DFT results

| Compound | Space group | Functional | Result |
|---|---|---|---|
| Pd8Ge | I4/mmm | r2SCAN+rVV10 | bulk modulus K 194 GPa |
| Ta6SiC3 | P21/m | r2SCAN meta-GGA | atomic volume 13.6 A^3/atom |